Simulation summary

Formula	Symmetry	System	observed	Functional	Remark	CBM effective mass [m₀]
MgGeO₃ ilmenite	-	external pressure of 4 GPa	-	GLLB-SC	-	0.42
ordered Mg₀.₅Zn₀.₅O	P-6m2	-1% biaxial strain parallel to (0001)	-	r2SCAN+D3(BJ)	-	0.28
NaTlS2	R-3m	-	-	DFT (PBEsol)	-	0.39
rock-salt NaF	Fm-3m	-	-	DFT (PBE)	-	0.56
NaI	Fm-3m	external pressure of 2 GPa	-	DFT (r2SCAN)	-	0.27
cubic GaP	-	-	electron mass 0.25 m_e (n-type, cyclotron mass, B along [100], pulsed-field cyclotron resonance)	DFT (PBEsol)	-	0.32
cubic perovskite RbZnF₃	Pm-3m	in the KZnF₃ lattice	-	DFT (r2SCAN)	-	0.44
cubic SrF₂	Fm-3m	-	-	SCAN	-	0.52
vacancy-ordered double perovskite Rb2ZrCl6	Fm-3m	-	-	DFT (r2SCAN)	doubtful	1.96
AlB₃N₄	Cm	-	-	DFT (LDA)	-	0.46
FeSeS	P21212	2 + 2 superlattice	-	RPBE	-	1.49
Cs₂GeH₆	Fm-3m	-	-	DFT (r2SCAN)	-	0.42
BeTe	F-43m	+1% uniaxial strain parallel to [111]	-	PBE+SOC	-	0.36
cubic BAs	F-43m	+3% biaxial strain parallel to (001)	-	SCAN	-	0.30
CsBiSe₂	R-3m	-	-	DFT (LDA)	-	0.16
cubic diamond (C)	-	+0.8% biaxial strain parallel to (001)	unstrained C (diamond, Fd-3m): electron mass 0.386 m_e (single crystal, conductivity, time-resolved cyclotron resonance)	revPBE	-	0.40